{"compound": "amorphous Ga-Zn mixed oxide with a molar Ga-to-Zn ratio of 5:1", "system": "Ga atom (neighbours O at 1.80, 1.85 and 1.87 Å; nearest metal Ga at 2.74 Å; 1.58 Å from the defect) at an O vacancy (charge +1; the missing O was bonded to 3 Ga and 1 Zn; nearest metals Ga at 1.6 Å, Ga at 1.9 Å, Zn at 2.6 Å, Ga at 2.8 Å and Ga at 3.6 Å)", "method": "DFT-r2SCAN", "remark": "not checked against measurements; a learned potential made the glass; this method's Ga and In couplings were 30 to 70% too small in two measured radicals; the isotropic part lacks core polarization; this form is never the stable one in HSE06", "Fermi contact term of the ⁶⁹Ga nucleus [MHz]": 665, "⁶⁹Ga principal hyperfine coupling (smallest in magnitude) [MHz]": 607, "intermediate-magnitude principal value of the ⁶⁹Ga hyperfine tensor [MHz]": 617, "⁶⁹Ga hyperfine principal value (largest in magnitude) [MHz]": 770}